Simulation summary

diamond-cubic germanium (No. 227), defect pair of substitutional Ga and substitutional S, at the measured lattice, charge 0, spin 1/2, about C3v symmetry, nucleus: Ge with 4 Ge at 2.45 to 2.46 Å, 2.45 Å from the atom with the most spin, mean of 6 alike | DD-PBE0 on HSE06 geometries (remark: the cell is far too small for this state; sensitive to the k-mesh; the isotropic part lacks core polarization) | isotropic ⁷³Ge hyperfine constant: -8.20 MHz | b(⁷³Ge) (hyperfine tensor with A∥ = a + 2b): -0.37 MHz
rocksalt-structured AlN with 8.33% of its cation sites taken by Li and 8.33% by Ta, zero stress, one Al₄₀Li₄Ta₄N₄₈ special quasirandom structure (SQS) | r2SCAN meta-GGA (remark: the same calculation in r2SCAN+rVV10 missed its lab check) | E − Ewz: 141.3 meV per formula unit
amorphous oxide with a metal composition of In:Ga:Zn = 5:1:6, In atom (bonded to 6 O; 3.68 Å from the defect) at an O vacancy holding two H (charge +2; as one H on metal and a hydroxyl; the missing O was bonded to 1 In and 2 Zn; nearest metals Zn at 1.9 Å, Zn at 2.0 Å, In at 2.2 Å, Zn at 2.7 Å and Zn at 3.1 Å) | HSE06 on r²SCAN geometries (remark: such values missed their lab check, which had only other elements; a learned potential made the glass) | nuclear quadrupole interaction constant C_Q(¹¹⁵In): -81 MHz
dissociation of adsorbed HI into H and I on the mixed Al/Rh-terminated (110) surface of RhAl at a precoverage of 4.9 I per nm², in-plane cell area 1.01 nm² | harmonic transition-state theory on rev-vdW-DF2 (remark: this method missed its lab check on clean surfaces' barriers; a lower path, on which other bonds change too, may exist) | log10 kb (s⁻¹ per site, unit coverages) at 300 °C: 1.3 | log10 of the reactive sticking coefficient at 300 °C, neglecting site blocking by the layer: -2.3
metathesis reaction BBr₂CH₂CH₃ + Zn(C₂H₅)₂ → BBr(CH₂CH₃)₂ + Zn(C₂H₅)Br in the gas phase | r²SCAN-D4//ωB97X-D3(BJ) (remark: not checked against measurements) | ΔH‡(298 K) relative to separated reactants on the singlet surface: -5.1 kJ/mol
amorphous Ga-Zn mixed oxide with a molar Ga-to-Zn ratio of 2:1, Ga atom (neighbours O at 1.87, 1.90, 1.90, 1.94 and 2.03 Å; nearest metal Ga at 2.88 Å), undefected host, quenched structure no. 8 | LAK ΔSCF on r²SCAN geometries (remark: not checked against measurements; a learned potential made the glass) | EB(Ga 2p) − ⟨EB(Ga 2p, defect-free film)⟩: -0.29 eV
beta-gallia, defect pair of Ga-site Ca and a Ga interstitial, charge +1, spin 1/2, on the Ga site with 6 O at a mean 2.00 Å, about C1 symmetry, nucleus: O with 3 Ga at 1.84 to 1.94 Å, 2.91 Å from the atom with the most spin | DD-PBE0 on HSE06 geometries (remark: this charge is never the stable one) | ¹⁷O hyperfine coupling (Axx + Ayy + Azz)/3: -90.0 MHz | ¹⁷O dipolar hyperfine coupling T (A∥ = a_iso + 2T): -13.7 MHz | CQ(¹⁷O): 6.02 MHz | net spin within the atom's Voronoi cell: 0.089 electrons
gaseous InMe2(NEtMe), name: (ethylmethylamido)dimethylindium | binary-encounter-Bethe (BEB) theory on G0W0 levels//ωB97X-D3(BJ) (remark: not checked against measurements) | electron-impact ionisation rate coefficient for Maxwellian electrons at kT = 2 eV: 8.7e-16 m³/s | electron-impact ionisation rate coefficient for Maxwellian electrons at kT = 3 eV: 5.8e-15 m³/s | electron-impact ionisation rate coefficient for Maxwellian electrons at kT = 5 eV: 3.4e-14 m³/s | electron-impact ionisation rate coefficient for Maxwellian electrons at kT = 10 eV: 1.7e-13 m³/s
Co_5/GaN(10-10) (clean surface), best structure from the search, no reaction with the substrate | DFT (PBEsol) (remark: the same calculation in r2SCAN+rVV10 missed its lab check; the intact adatom is only metastable; its magnetic state differs between methods) | average adatom–adatom binding energy per atom of the cluster, isolated-adatom reference (positive = attractive): 1.04 eV | reaction energy for cluster(N) → cluster(N−1) + isolated adatom, all adsorbed: 1.44 eV
a Si dangling bond (backed by two Si and one Ge) with As in place of the Si near the interface of SiO2 on Si0.5Ge0.5(001) strained to Si, 0.8 Å into the Si0.5Ge0.5 from interface 2 | HSE06 hybrid DFT (remark: one site in one model; shallow levels aren't counted) | stable charge from the valence band maximum to the conduction band minimum of Si₀.₅Ge₀.₅: 0.00 e
wurtzite AlN co-doped with 2.08% C and 2.08% O on the anion sublattice, free of stress, Al₄₈CN₄₆O per cell, easiest unconstrained route found for 180° polarization switching in 48 formula units | r2SCAN meta-GGA (remark: not checked against measurements) | energy barrier to polarisation reversal, ΔEb: 76.4 meV per formula unit
transition state of the gas-phase ligand exchange Si(CH3)3(N(CH3)2) + GeH4 → SiH(CH3)2(N(CH3)2) + GeH3CH3, on the singlet surface | ωB97X-D3(BJ) | magnitude of the imaginary vibrational frequency: 424 1/cm | Si···Ge separation in the additional bonding contact between the reactants: 2.77 Å | MBO of the extra Si–Ge bond between the two reactants: 0.29 | sum of Hirshfeld atomic charges Σq over the fragment from reactant 1: -0.03 e